Computed values

Within r²SCAN, an In atom (with a share of the trapped electrons; neighbours O at 2.09, 2.11, 2.14 and 2.33 Å; nearest metal Ga at 2.63 Å; 1.98 Å from the defect) at an O vacancy holding one H (charge -1; as H on metal; the missing O was bonded to 2 In, 1 Ga and 1 Zn; nearest metals Zn at 1.7 Å, Ga at 1.7 Å, In at 2.0 Å, In at 2.3 Å and Zn at 3.2 Å) in InGaZnO4 quenched into the amorphous state at 3 K ps⁻¹ (remark: not checked against measurements; a learned potential made the glass; it may ionize in a larger cell; metals trap two of the electrons, and in HSE06 such forms are almost never as stable as charge +1; without the cell's charged background, about 0.2 eV higher per unit of positive charge; with the core hole its sign may differ) is found to have an In 1s binding energy shift in the initial-state approximation, relative to the In mean in the pristine film of -0.03 eV and a ΔE_B(In 1s, initial state) with respect to the same site in the defect-free cell of -0.08 eV.